Fe7Tm2Sr4O15 (Cmmm); PBE+U; E_f: -2.4 eV atom⁻¹
MoW2Ta (P2/m); PBE (remark: doubtful: it includes the strain energy of another functional's geometry); E_f: -0.1 eV atom⁻¹